DFT results

Crystal, System, Theory, Remark, NQCC C_Q for Ga-71 [MHz]
a-InGaZnO4 obtained at a quenching rate of 270 K ps⁻¹, "Ga atom (bonded to 4 O; 3.57 Å from the defect) at an O vacancy holding one H (charge +1; as H on metal; the missing O was bonded to 2 In and 2 Zn; nearest metals Zn at 2.0 Å, Zn at 2.0 Å, In at 2.1 Å, Zn at 3.2 Å and Ga at 3.3 Å)", HSE06 on r2SCAN geometries, such values missed their lab check; a learned potential made the glass; includes a lasting rearrangement of the glass, 12.5